Simulation summary

We ran DFT (r2SCAN) on tetragonal ordered YPd$_{2}$In$_{0.5}$Ga$_{1.5}$ (P$\bar{4}$m2) and found that its yttrium 4d occupation number per atom is 1.8, its occupied Y 4d band centre relative to E$_{F}$ is -2.45 eV, its palladium 4d occupation number per atom is 9.3, its occupied Pd 4d band centre relative to E$_{F}$ is -3.55 eV, its indium 5s occupation number per atom is 1.0 and its occupied In 5s band centre relative to E$_{F}$ is -6.12 eV.